First-principles data

CaO (space group P63/mmc) by r2SCAN, averaged at 300 K, over all directions -> average hole effective mass 1.64 m0
KNaAg4V2O8 (space group P-1) by r2SCAN+rVV10, without spin-orbit coupling, averaged at 300 K, over all directions -> average hole effective mass 1.69 m0
SrLaAlGeO6 (space group F-43m) by r2SCAN, averaged at 300 K, over all directions -> average hole effective mass 1.71 m0
Ge2SiO6 (space group C2/m) by r2SCAN+rVV10, averaged at 300 K -> average hole effective mass 2.61 m0
Ag2Al6AsP3S4 (space group Pm) by r2SCAN, without spin-orbit coupling, averaged at 300 K, over all directions -> average hole effective mass 0.79 m0
ZnBe2S3 (space group Cmc21) by r2SCAN, averaged at 300 K, over all directions -> average hole effective mass 0.99 m0
InSnAsO6 (space group P-31c) by r2SCAN+rVV10, averaged at 300 K -> average hole effective mass 5.68 m0
SiC (space group P63) by r2SCAN, averaged at 300 K, over all directions -> average hole effective mass 0.68 m0 [experiment: SiC (6H, P63mc): hole mass = 1 m_e]
Cs2Rb3Na2Ag8V5O20 (space group I222) by r2SCAN+rVV10, without spin-orbit coupling, averaged at 300 K, over all directions -> average hole effective mass 2.19 m0
Cs3RbTlAl3S8 (space group C2) by r2SCAN, without spin-orbit coupling, averaged at 300 K, over all directions -> average hole effective mass 4.85 m0
weberite-type La3TaO7 by r2SCAN+rVV10, without spin-orbit coupling, averaged at 300 K, over all directions -> average hole effective mass 2.22 m0
InGa2AlO6 (space group Pna21) by r2SCAN+rVV10, averaged at 300 K -> average hole effective mass 13.61 m0